DFT results

formula & system & theory & remark & result \\
\hline
Ga-Zn-O in the amorphous phase (Ga:Zn at. ratio 1:2) & O atom (neighbours Ga at 1.86 Å (which has 4 O), Zn at 2.02 Å (4 O), Zn at 2.12 Å (4 O), Ga at 2.17 Å (4 O); 2.31 Å from the defect) at interstitial H (charge -1; as H on metal; nearest metals Ga at 1.6 Å, Zn at 1.8 Å, Zn at 2.8 Å, Ga at 2.9 Å and Ga at 2.9 Å) & DFT (r2SCAN) & such values missed their lab check; a learned potential made the glass; usually not the lowest form at this charge & ¹⁷O C_Q 1.36 MHz; η$_{Q}$ 0.16 \\
Ga-Zn-O in the amorphous phase (Ga:Zn at. ratio 1:5) & O atom (bonded to 1 Ga and 3 Zn at 1.91 to 2.03 Å), pristine, quenched model 1 & r2SCAN with semicore states & such values missed their lab check; a learned potential made the glass & ¹⁷O C_Q -1.82 MHz \\
reduced-density amorphous InGaZnO$_{4}$ (ρ = 5.24 g cm⁻³) & O atom (bonded to 2 Ga and 1 Zn; 3.64 Å from the defect) at interstitial H (charge +1; as a hydroxyl; nearest metals Ga at 2.5 Å, Zn at 2.5 Å, Zn at 2.9 Å, In at 3.1 Å and In at 3.4 Å) & HSE06 on r2SCAN geometries & such values missed their lab check; a learned potential made the glass & ¹⁷O C_Q 3.75 MHz \\
amorphous In-Ga-Zn-O (In:Ga:Zn = 1:3:6) & O atom (bonded to 3 Ga; 3.51 Å from the defect) at interstitial H (charge -1; as a hydroxyl; nearest metals Zn at 2.4 Å, Zn at 2.5 Å, Zn at 2.6 Å, Ga at 2.6 Å and Zn at 3.0 Å) & HSE06 on r2SCAN geometries & such values missed their lab check; a learned potential made the glass; metals trap two of the electrons, and in HSE06 such forms are almost never as stable as charge +1; includes a lasting rearrangement of the glass & ¹⁷O C_Q 6.18 MHz \\
Ga$_{2}$O$_{3}$ (amorphous) & O atom (bonded to 3 Ga; 3.19 Å from the defect) at interstitial H (charge +1; as a hydroxyl; nearest metals Ga at 2.4 Å, Ga at 2.5 Å, Ga at 3.0 Å, Ga at 3.3 Å and Ga at 3.4 Å) & DFT (r2SCAN) & such values missed their lab check; a learned potential made the glass & ¹⁷O C_Q 5.48 MHz; η$_{Q}$ 0.26 \\
amorphous In-Ga-Zn-O (In:Ga:Zn = 5:1:6) & O atom (bonded to 4 In at 2.13 to 2.35 Å), pristine, quenched model 2 & DFT (r2SCAN) & such values missed their lab check; a learned potential made the glass & ¹⁷O C_Q -1.11 MHz; η$_{Q}$ 0.79 \\
Ga-Zn-O in the amorphous phase (Ga:Zn at. ratio 2:1) & O atom (bonded to 1 Ga and 2 Zn; 3.27 Å from the defect) at an O vacancy holding one H (charge +1; as H on metal; the missing O was bonded to 3 Ga; nearest metals Ga at 1.8 Å, Ga at 2.0 Å, Ga at 2.3 Å, Ga at 3.3 Å and Zn at 3.4 Å) & HSE06 on r2SCAN geometries & such values missed their lab check; a learned potential made the glass & ¹⁷O C_Q -4.09 MHz \\
amorphous In-Ga-Zn-O (In:Ga:Zn = 2:3:1) & O atom (bonded to 2 In and 1 Ga at 1.85 to 2.21 Å), pristine, quenched model 1 & DFT (r2SCAN) & such values missed their lab check; a learned potential made the glass & ¹⁷O C_Q -4.28 MHz; η$_{Q}$ 0.82 \\
amorphous In-Ga-Zn-O (In:Ga:Zn = 3:2:1) & O atom (bonded to 2 In and 2 Ga; 3.22 Å from the defect) at an O vacancy (charge 0; the missing O was bonded to 2 In and 1 Ga; nearest metals In at 1.8 Å, In at 2.3 Å, Ga at 2.6 Å, Ga at 3.0 Å and Ga at 3.3 Å) & HSE06 on r2SCAN geometries & such values missed their lab check; a learned potential made the glass; it may ionize in a larger cell & ¹⁷O C_Q -2.87 MHz \\
amorphous In-Ga-Zn oxide (In:Ga:Zn = 1:2:1) & O atom (bonded to 1 In and 2 Ga at 1.85 to 2.20 Å), defect-free, quenched sample 4 & LAK on r2SCAN geometries & such values missed their lab check; a learned potential made the glass; the sign means little, as η is near 1 & ¹⁷O C_Q -3.11 MHz \\
In-Ga-O in the amorphous phase (In:Ga at. ratio 1:5) & O atom (bonded to 3 Ga; 3.37 Å from the defect) at an O vacancy holding two H (charge +2; as one H on metal and a hydroxyl; the missing O was bonded to 1 In and 3 Ga; nearest metals Ga at 1.9 Å, Ga at 2.2 Å, Ga at 2.3 Å, In at 2.5 Å and Ga at 3.6 Å) & DFT (r2SCAN) & such values missed their lab check; a learned potential made the glass & ¹⁷O C_Q 5.92 MHz; η$_{Q}$ 0.61 \\
In$_{2}$O$_{3}$ (amorphous) & O atom (bonded to 4 In; 3.25 Å from the defect) at an O vacancy holding two H (charge 0; as two H on metals; the missing O was bonded to 4 In; nearest metals In at 2.0 Å, In at 2.2 Å, In at 2.3 Å, In at 2.6 Å and In at 3.7 Å) & HSE06 on r2SCAN geometries & such values missed their lab check; a learned potential made the glass; the sign means little, as η is near 1 & ¹⁷O C_Q -2.06 MHz \\
amorphous In-Ga-Zn-O (In:Ga:Zn = 3:1:2) & O atom (bonded to 1 In and 2 Ga at 1.86 to 2.17 Å), pristine, quenched model 1 & HSE06 on r2SCAN geometries & such values missed their lab check; a learned potential made the glass & ¹⁷O C_Q 6.62 MHz \\
amorphous In-Ga-Zn-O (In:Ga:Zn = 2:1:1) & O atom (bonded to 3 In and 1 Zn; 3.18 Å from the defect) at an O vacancy (charge +2; the missing O was bonded to 3 In and 1 Zn; nearest metals In at 2.2 Å, In at 2.6 Å, Zn at 2.7 Å, In at 2.7 Å and In at 3.3 Å) & DFT (r2SCAN) & such values missed their lab check; a learned potential made the glass; includes a lasting rearrangement of the glass & ¹⁷O C_Q 2.80 MHz; η$_{Q}$ 0.51 \\
amorphous In-Ga-Zn-O (In:Ga:Zn = 1:1:2) & O atom (bonded to 1 Ga and 3 Zn; 3.89 Å from the defect) at interstitial H (charge -1; as H on metal; nearest metals Zn at 1.7 Å, In at 1.9 Å, Zn at 2.3 Å, Zn at 2.9 Å and Ga at 3.1 Å) & DFT (r2SCAN) & such values missed their lab check; a learned potential made the glass; usually not the lowest form at this charge; includes a lasting rearrangement of the glass & ¹⁷O C_Q -1.12 MHz; η$_{Q}$ 0.23 \\
In-Ga-O in the amorphous phase (In:Ga at. ratio 3:1) & O atom (bonded to 1 In and 2 Ga at 1.84 to 2.29 Å), pristine, quenched model 4 & r2SCAN with semicore states & such values missed their lab check; a learned potential made the glass & ¹⁷O C_Q 5.75 MHz \\